formula	case	theory	effective coordination number of Sc	mean bond length of Sc [Å]	effective coordination number of Zr	mean bond length of Zr [Å]	effective coordination number of V	mean bond length of V [Å]
antipolar orthorhombic (Pbca) ZrO2 with Sc on 9.38% of the cation sites and V on 9.38% of the cation sites	stress-free, one quasi-random Zr26Sc3V3O64 cell	r2SCAN+rVV10	6.7	2.158	6.8	2.141	5.0	1.890